Simulation summary

## Na2TiWO6 in P4mm
r2SCAN meta-GGA results
formation energy relative to the convex hull: 38 meV atom⁻¹
cohesive energy: 5.78 eV atom⁻¹
theoretical density: 5.33 g/cm3
formation energy E_f calculated with spin–orbit coupling (SOC): -2.592 eV atom⁻¹

## YZr2F11 in Ibam
r2SCAN meta-GGA results
electron effective mass m*: 3.00 m_0